{"formula": "solid Sn(tBu)2(OAc)2", "case": "molecular crystal, space group P21/c, 4 formula units per primitive cell", "xc": "rev-vdW-DF2", "d_avg(Sn–O) [Å]": 2.163, "d_avg(Sn–C) [Å]": 2.214, "shortest intermolecular d(O···H) [Å]": 2.43, "shortest intermolecular d(C···H) [Å]": 2.89, "closest approach of hydrogen atoms in different molecules [Å]": 2.33}